rev-vdW-DF2 gives the band of the bend of OH bonded to Si (mixed with the Si-O stretch of OH bonded to Si; the lower in wavenumber of 2 such; 3 modes per cell) at the reacting site after the step O-H* + Hf(OMe)4 → O-Hf(OMe)3* + MeOH on α-cristobalite SiO2(101) slab bearing 4.9 single silanols (≡Si-OH) per square nanometer of surface (1.6 nm² cell) (remark: such values missed their lab check in r2SCAN+rVV10; the product may have lower forms) an ω_harm (intensity-weighted mean) of 881 cm^-1.

HSE06 ΔSCF on r2SCAN+rVV10 geometries gives a P atom (bonded to 3 H, and to Hf of the surface) of intact adsorbed PH3 on aminated monoclinic HfO2(001) (bridging NH2: 3.8 nm⁻², bridging OH: 3.8 nm⁻²) (coverage 0.95 per nm²) (remark: its lab check passed, but had no case like this; the surface is metastable, as it has a lower form) a P 2p3/2 binding energy (referenced to the vacuum level of the adsorbate-free surface, calibrated to one measured line) of 136.17 eV.

HSE gives interstitial Mo in alpha-Al2O3 (R-3c) (net spin 2 μB at charge +4 and 3 μB at charge +3) (remark: the same atoms are lower as another defect; an unsure charge correction; from an extrapolated curve; such barriers missed their lab check, and real ones can be far lower) a classical thermal barrier for hole capture from the 1D configuration-coordinate model, starting charge state +3 of 0.03 eV.